{"formula": "TiHfLa2O7", "sg": "No. 74", "xc": "hybrid DFT (HSE06)", "calculated band gap [eV]": 4.76}
{"formula": "NiPdGe2(010) slab", "sg": "No. 26", "case": "film thickness 12.0 Å", "xc": "DFT-PBEsol", "calculated band gap [eV]": 0.00}